Computed values

| crystal | symmetry | functional | result |
|---|---|---|---|
| AlB4Nb | P6/mmm | r2SCAN meta-GGA | interband ε2 (0.5 eV) 15; interband ε2 (0.75 eV) 20; interband ε2 (1 eV) 28; interband ε2 (1.25 eV) 27; interband ε2 (1.5 eV) 24; interband ε2 (2 eV) 24 |
| RuTa2V | Fm-3m | r2SCAN meta-GGA | mean Bader charge (Ta) 0.65 e; mean Bader charge (V) 0.37 e; mean Bader charge (Ru) -1.67 e |